First-principles data

α-cristobalite SiO2(101) with 4.9 single silanols per nm², band of the bend of CH bonded to two C and Hf (the 5th highest in wavenumber of 7 such; one mode per cell) at the reacting site after the step O-H* + Hf(MeCp)2Me(OMe) → O-Hf(MeCp)Me(OMe)* + MeCpH, 1.6 nm² cell
functional: PBEsol
remark: not checked against measurements; the product may have lower forms
infrared intensity (per cell, field normal to the surface): 18 km/mol